formula & space group & system & theory & workfunction [eV] \\
\hline
HfTaNbC3 & #44 & (0 1 0) facet, 4.5 Å slab & PBEsol & 3.30 \\